[DFT (PBEsol)] fcc Cu Σ5(310)[001] STGB (Sc on a host site at the boundary), one Sc atom per 0.20 nm² of boundary, pulled along its normal at 0 K with the lateral lattice held, 40-site bicrystal 3.6 Å across at its narrowest with boundaries 12 Å apart (remark: not checked against measurements; too small to tell from the scatter between runs): change in the ideal tensile strength from the clean boundary's = 4.6 %
[r2SCAN on r2SCAN+rVV10 geometries] bare β-Si3N4(0001), C atom (bonded to 3 H and C; 1.8 Å above the adsorbate-free surface's top heavy atom) of intact adsorbed Ti(OiPr)4, coverage 0.67 per nm² (remark: the surface is metastable, as it has a lower form): Bader charge of C (ground state) = -0.16 e, Bader charge of C (with the core hole, counting its charge) = -1.19 e, adsorbate's gain of Bader electrons with the core hole (which overstates the charge transfer) = 0.20